At the r2SCAN+rVV10 level, monoclinic C7H6HgI2N2 in P21/c shows an a-axis hole mass m_h,a of 1.0 m_0 and an effective mass of holes in the b direction of 6.7 m_0.

According to DFT-r2SCAN, orthorhombic TaV5S2 in Immm has a D(E_F) of 0.72 per eV per atom.

At the DFT-r2SCAN level, tetragonal Ni3Zn in I4/mmm shows an ε_2^inter(3 eV) of 8.9 and an ε_2^inter(5 eV) of 7.4.

According to DFT-r2SCAN, orthorhombic Sc4BiAs2 in Cmcm has a lightness in the CIE L*a*b* color space of 71, an a* (CIELAB colour) of -3, a CIELAB b* of 1 and a C*_ab of 3.

According to r2SCAN+U, triclinic MnO(SO4) in P-1 has an electron effective mass m_e* along the c direction of 0.34 m_0 and an electron mass in a direction 15° away from the perpendicular to the b–c plane of 25 m_0.

According to r2SCAN+rVV10, tetragonal Cu5SeS2 in I4/mmm has a D(E_F) of 0.48 per eV per atom.

At the DFT-r2SCAN level, Zr6SiAs2 in P-62m shows a 4d orbital population per Zr atom (occupied states) of 3.2, a mean energy of the filled zirconium 4d states measured from the Fermi level of -2.08 eV, a 3p orbital population per Si atom (occupied states) of 2.9, a mean energy of the filled silicon 3p states measured from the Fermi level of -3.18 eV, a 4s orbital population per As atom (occupied states) of 1.5 and a mean energy of the filled arsenic 4s states measured from the Fermi level of -11.98 eV.

According to DFT-r2SCAN, monoclinic ScSeS in C2/m has a compression modulus of 46 GPa.